At the r2SCAN+U level, ZrVO4 (No. 109) shows a mean spins with what they induce (V) of 1 μB.
At the r²SCAN level, BiRh2Se2 (P21/m) shows an electrons per atom (filled shells, Se 4p) of 4.2 and a band centre from the Fermi level (filled shells, Se 4p) of -3.93 eV.
According to r2SCAN+rVV10, Ta5Se2 (No. 139) has a field gradient Vzz (Se) of 6.22 ×10²¹ V/m² and a field gradient's asymmetry (Se) of 0.00.
According to r²SCAN, Ag6InO8(NO3) (Fmm2) has a magnetic moment of 0.0 μB/atom.
According to r²SCAN, MnRh6Ir (P4/mmm) has a largest spin moment within a sphere of 3.80 μB.
At the r2SCAN+U level, Bi2FeInO6 (No. 146) shows an electrons per atom (filled shells, In 5s) of 0.5, a band centre from the valence band top (filled shells, In 5s) of -5.23 eV, an electrons per atom (filled shells, In 5p) of 0.7, a band centre from the valence band top (filled shells, In 5p) of -3.79 eV, an electrons per atom (filled shells, O 2p) of 5.0 and a band centre from the valence band top (filled shells, O 2p) of -2.46 eV.
According to r²SCAN, NaY(CO3)2 (C2/c) has a hole mass (at 12° from [101]) of 1.9 m_e, a hole mass (along b) of 2.0 m_e and a hole mass (at 7° from [10−1]) of 17 m_e.
According to r²SCAN, Ti3Al2 (No. 166) has a states at the Fermi level of 0.51 per eV per atom.
According to r2SCAN+rVV10, La4SbTe3 (No. 65) has a formation energy of -1.8 eV/atom.
According to r²SCAN, Sr(BF4)3 (No. 176) has a volume of 14 Å³/atom.
At the r²SCAN level, ZrPd2Pt5 (No. 139) shows a calculated band gap of 0.0 eV.
According to r²SCAN, ScVIr2Sb2 (Pmn21) has an electron effective mass of 1.20 m_e.
At the r²SCAN level, gamma-BiB3O6 (P21/c) shows a formation energy of -2.3 eV/atom.
At the r2SCAN+U level, Mg2CrTaO6 (No. 11) shows an electron effective mass of 1.20 m_e.
According to r2SCAN+rVV10, C2H10BGa (No. 19) has a quadrupole coupling size (B) of 0.936 MHz and a highest NQR line (B) of 0.475 MHz.
According to r2SCAN+rVV10, Tl2IF (No. 62) has a mean Bader basin volume (Tl) of 29.0 Å³, a mean Bader basin volume (I) of 45.3 Å³ and a mean Bader basin volume (F) of 14.5 Å³.
At the r²SCAN level, Y2InPb3 (No. 65) shows a colour CIELAB (L*) of 82, a colour CIELAB (a*) of 1, a colour CIELAB (b*) of 0.00 and a colour CIELAB (C*) of 1.
At the r2SCAN shifted to the HSE06 gap level, BaSi2O2N2 (No. 60) shows a refractive index at 589 nm (along a) of 1.87, a refractive index at 589 nm (along b) of 1.87 and a refractive index at 589 nm (along c) of 1.90.
At the r2SCAN+U level, TiSn2V3(PO4)6 (No. 1) shows an electrons per atom (filled shells, Ti 3d) of 1.9, a band centre from the valence band top (filled shells, Ti 3d) of -5.43 eV, an electrons per atom (filled shells, Sn 5s) of 1.8, a band centre from the valence band top (filled shells, Sn 5s) of -4.28 eV, an electrons per atom (filled shells, Sn 5p) of 0.9 and a band centre from the valence band top (filled shells, Sn 5p) of -4.15 eV.
At the r2SCAN+rVV10 level, C16H30N2NiO10 (No. 2) shows an effective density of valence states at 300 K of 2.9e+20 per cm³, a distance to the next valence band of its spin of 0.08 eV and a distance to the valence top of the other spin of 0.16 eV.
According to r²SCAN, Cu5Sn (Cmmm) has a resistivity times mean free path along worst axis of 9.13 ×10⁻¹⁶ Ω m².
According to r2SCAN+U, Rb2LaCeO4 (No. 10) has an energy above hull of 0.0 meV/atom and a density of 5.48 g/cm³.
At the r²SCAN level, HfZr2Pt (No. 44) shows an interband ε2 (0.5 eV) of 111, an interband ε2 (0.75 eV) of 71, an interband ε2 (1 eV) of 50, an interband ε2 (1.25 eV) of 37, an interband ε2 (1.5 eV) of 28 and an interband ε2 (2 eV) of 21.
According to r²SCAN, Dy2CoGa8 (No. 123) has an electrons per atom (filled shells, Dy 5d) of 2.6, a band centre from the Fermi level (filled shells, Dy 5d) of -2.95 eV, an electrons per atom (filled shells, Co 3d) of 8.0, a band centre from the Fermi level (filled shells, Co 3d) of -1.82 eV, an electrons per atom (filled shells, Ga 4s) of 1.1 and a band centre from the Fermi level (filled shells, Ga 4s) of -6.46 eV.
According to r²SCAN, KPaV2O8 (No. 164) has a shear modulus of 16.8 GPa, a Young's modulus of 42.4 GPa, a Poisson ratio of 0.26, a density of 3.83 g/cm³, a hydrostatic bulk modulus of 25.2 GPa and a universal anisotropy index of 2.0.
At the r²SCAN level, La2Zn5Al3 (No. 72) shows a mean interband ε2 from 800 to 2500 nm of 24.
At the r2SCAN+rVV10 level, TlBi2Cl7 (No. 2) shows a hole mass (at 14° from b) of 1.1 m_e, a hole mass (at 18° from [1−11]) of 2.1 m_e and a hole mass (at 30° from [10−1]) of 6.3 m_e.
At the r²SCAN level, LaRhGa2 (No. 63) shows a field gradient Vzz (La) of 9.41 ×10²¹ V/m², a field gradient's asymmetry (La) of 0.12, a quadrupole coupling size (La) of 46.9 MHz, a highest NQR line (La) of 10.0 MHz, a field gradient Vzz (Rh) of 13.0 ×10²¹ V/m² and a field gradient's asymmetry (Rh) of 0.28.
According to r²SCAN, Ti2Mn2RhIrSi2 (No. 115) has a formation energy of -0.7 eV/atom.
At the r2SCAN+rVV10 level, BaSr3Pd (No. 36) shows a plasma frequency of 1.64 eV, a rms Fermi velocity of 2.66 ×10⁵ m/s, a resistivity times mean free path of 53.4 ×10⁻¹⁶ Ω m², a lowest plasma frequency of 1.40 eV, a highest plasma frequency of 1.88 eV and a resistivity times mean free path along best axis of 39.5 ×10⁻¹⁶ Ω m².
At the r²SCAN level, Np2ONS (No. 156) shows an energy above hull of 0.0 meV/atom, a cohesive energy of 6.38 eV/atom, a density of 10.18 g/cm³ and a formation energy with spin-orbit coupling of -2.490 eV/atom.
At the r²SCAN level, NbMnB4 (No. 191) shows a formation energy of -0.5 eV/atom.